Calculated properties

GaN (gallium nitride), N-Mn pair (N_{i}–Mn_{Ga}), charge -1, spin 2, about Cs symmetry, nucleus: Mn with 5 N at 1.92 to 2.12 Å, part of the defect and with the most spin; DFT-HSE06 (remark: transition-metal guests' couplings missed their lab check; the orbital term is left out, and may be large); ⁵⁵Mn A-tensor principal component (smallest in magnitude): -65.1 MHz; ⁵⁵Mn principal hyperfine coupling constant of intermediate magnitude: -124 MHz; largest-magnitude principal value of the ⁵⁵Mn hyperfine tensor: -130 MHz; core-polarization contribution to the ⁵⁵Mn isotropic hyperfine constant: -243 MHz